Simulation summary

low-density a-InGaZnO4 (ρ = 5.53 g/cm³), O atom (bonded to 2 In, 1 Ga and 1 Zn; 2.95 Å from the defect) at an O vacancy with one H 2.7 Å away (charge -1; as H on metal; the missing O was bonded to 1 Ga and 2 Zn; the metals nearest to the vacant site are Ga at 1.4 Å, Zn at 1.8 Å, Ga at 2.9 Å, Zn at 3.4 Å and Ga at 3.7 Å) / HSE06 on r²SCAN geometries (remark: such values missed their lab check; a learned potential made the glass; metals trap two of the electrons, and in HSE06 such forms are almost never as stable as charge +1; the sign means little, as η is near 1) / NQCC C_Q for ¹⁷O: 3.73 MHz
monoclinic hafnium(IV) oxide, substitutional Sr impurity at the Hf site neighboring the Li interstitial (Sr(Hf)–Li(i)), charge 0, spin 1/2, about C1 symmetry, nucleus: O with 3 Hf at 2.03 to 2.13 Å, 2.77 Å from the atom with the most spin / DD-PBE0 on HSE06 geometries (remark: this charge is never the stable one; the sign means little, as η is near 1) / ¹⁷O NQCC: -0.69 MHz
the aqueous cleavage of the Zr-O bond of Zr(OH)3-OZr(OH)3 (a cluster model of ZrO2) by HF2⁻, 4 further explicit waters, etchant at 1 mol/L, a path on which the metal first binds the new group / ωB97M-V/C-PCM//B3LYP-D4 (remark: this method missed its lab check; the metal has fewer neighbors than in many solids, so may react far more easily than its film; the metal may hold too few waters; ωB97M-V's barriers on metals are below measured ones; forms with a further bridge, which can be much lower, were left out) / activation free energy at 25 °C (largest rise from the reactants or any earlier minimum): 45.1 kJ mol⁻¹ / log10 of the per-bond transition state theory rate in s⁻¹ at 25 °C in 1 M etchant: 4.9
amorphous SiO2 with 4.1 OH per nm², band of the O-H stretch of OH bonded to Si (one mode per cell) at the reacting site before the step O-H* + O-Hf(OH)3* → (O)2Hf(OH)2* + H2O (earlier: HfCl4 binds at O-H and loses Cl as HCl, then H2O replaces the grafted group's Cl with OH, releasing HCl (three times)), 1.5 nm² cell / r²SCAN+rVV10 (remark: not checked against measurements; one small patch, and a learned potential made the glass) / IR intensity per cell with the field normal to the surface: 19 km/mol